{"compound": "CH3CHOH adsorbed on Ru(0001) precovered with 1.3 dmbd per nm²", "system": "1.59 nm² cell, dmbd: 2,3-dimethylbutadiene", "method": "optB88-vdW//rev-vdW-DF2", "remark": "the same calculation in rev-vdW-DF2 missed its lab check on clean surfaces; the clean surface's cell may differ in width", "change in adsorption energy from the clean surface (positive if weaker) [eV]": 0.06}
{"compound": "HCO adsorbed on the (211) face of iridium with an existing adlayer of 1.6 EtCp/nm²", "system": "in-plane cell area 1.82 nm²", "method": "r2SCAN+rVV10//rev-vdW-DF2", "remark": "the same calculation in rev-vdW-DF2 missed its lab check on clean surfaces; the clean surface's cell may differ in width", "change in adsorption energy from the clean surface (positive if weaker) [eV]": 0.00}
{"compound": "SiH3(ads) on Mo(110) with an initial acetylacetonate coverage of 1.7 per nm²", "system": "1.75 nm² cell, acac: acetylacetonate", "method": "optB88-vdW//rev-vdW-DF2", "remark": "the same calculation in rev-vdW-DF2 missed its lab check on clean surfaces; an adsorbed state may be short-lived; the search may have missed a lower arrangement of the layer; the clean surface's cell may differ in width", "change in adsorption energy from the clean surface (positive if weaker) [eV]": -0.03}
{"compound": "RhCp(CO)2 adsorbed on Rh(111) precovered with 7.6 CO per nm²", "system": "in-plane cell area 1.57 nm²", "method": "rev-vdW-DF2", "remark": "this method missed its lab check on clean surfaces; it may split as it lands", "change in adsorption energy from the clean surface (positive if weaker) [eV]": 0.37}
{"compound": "Si2H6(ads) on (Ni,Si)-terminated NiSi(111) with Cl preadsorbed at 6.9 nm⁻²", "system": "in-plane cell area 1.16 nm²", "method": "optB88-vdW//rev-vdW-DF2", "remark": "the same calculation in rev-vdW-DF2 missed its lab check on clean surfaces; an adsorbed state may be short-lived; it binds differently on the clean surface", "change in adsorption energy from the clean surface (positive if weaker) [eV]": -0.18}
{"compound": "MoF5 adsorbed on Si-terminated Mo3Si(110) precovered with 8.9 Si per nm²", "system": "1.35 nm² cell", "method": "RPBE//rev-vdW-DF2", "remark": "the same calculation in rev-vdW-DF2 missed its lab check on clean surfaces; an adsorbed state may be short-lived", "change in adsorption energy from the clean surface (positive if weaker) [eV]": 0.72}
{"compound": "Ti(CH3)Cl3* on Si-terminated C54-TiSi2(111) precovered with 8.8 Si*/nm²", "system": "in-plane cell area 1.36 nm²", "method": "RPBE//rev-vdW-DF2", "remark": "the same calculation in rev-vdW-DF2 missed its lab check on clean surfaces; an adsorbed state may be short-lived", "change in adsorption energy from the clean surface (positive if weaker) [eV]": 0.48}